Compound	Symmetry	Functional	Remark	ΔE_mix vs. P4/mmm VCu₃ and P4/mmm VPd₃ [meV atom⁻¹]
VCuPd₂	P4/mmm, No. 123	r²SCAN	doubtful: the cell and its end members may not have kept one structure	-67.25